Within PBEsol ΔSCF on r2SCAN+rVV10 geometries, a surface Rh atom (bonded to H and 9 Rh, and to S of the adsorbate; 0.1 Å above the adsorbate-free surface's top heavy atom) beside reacted MeSH (split into CH3S (on Rh) and H (on Rh)) on clean (111) surface of rhodium (coverage 1.01 per nm²) (remark: its lab check passed, but had no case like this; other products may be lower) is found to have a Rh 3d5/2 binding energy (referenced to the Fermi level, calibrated to one measured line) of 307.06 eV and a Rh 3d5/2 binding energy shift relative to the substrate peak of -0.15 eV.